Computed values

[HSE06] Mg₂ZnSi, (010) thin film, about 8 Å thick (on the ordered crystal's own axes), with Al for the outermost Mg: work function = 4.09 eV
[PBEsol] Ag₂SbS₃(010) in Imm2, 11.8 Å film (remark: doubtful): work function = 5.31 eV
[vdW-DF-cx] Ba3Pd2Ga2 in Immm, (010) surface, 9.8 Å film: work function = 1.32 eV
[HSE06] Pd₂Ag₇(10-10) in P-31m, 12.8 Å film: work function = 4.33 eV
[HSE06] HfPd₂Cu(100) in I4/mmm, 5.9 Å film: work function = 4.17 eV
[r2SCAN] Ca₆Zn₅Ga(010) in Cmmm, 22.9 Å film: work function = 3.07 eV
[mTASK] Ba2NiGe in R3m, (11-20) surface, 8.5 Å film: work function = 1.39 eV
[PBEsol] SrMgSn in Pnma, (100) surface, 8.1 Å film: work function = 4.07 eV
[WC] YAgSn(10-10) in P6₃mc, 4.0 Å film: work function = 3.83 eV
[r2SCAN] ScPd₅Ag₂(100) in I4/mmm, 4.0 Å film: work function = 4.49 eV
[r2SCAN] MgSc₂Ni(110) in P4/mmm, 9.0 Å film: work function = 3.40 eV
[LDA] Zr₄NiGe(100) in I422, 6.5 Å film: work function = 3.33 eV